Task: estimate the DFT-PBE result for Ga3CoLu2 in P6_3/mmc, No. 194.
Answer: formation energy from the elements -0.57 eV/atom

When Sb2O4 (orthorhombic, Pna21) is measured, the formation enthalpy is -214 kcal/mol (298 K).
Q: What does SCAN give for β-antimony(III,V) oxide in C2/c, No. 15 (remark: doubtful: it includes the strain energy of another functional's geometry)?
A: The formation energy from the elements is -1.55 eV/atom.

Q: What does DFT (LDA) give for GaB5N4P2 in Amm2, No. 38 (remark: doubtful: it includes the strain energy of another functional's geometry)?
A: The formation energy from the elements is -0.39 eV/atom.

In experiments on SiC (cubic, beta, F-43m), the formation enthalpy is -65.3 kJ/mol, or -0.338 eV/atom (298.15 K).
Task: estimate the DFT-PBE result for silicon carbide in P6_3/mmc, No. 194 (remark: doubtful: it includes the strain energy of another functional's geometry).
Answer: formation energy from the elements 0.57 eV/atom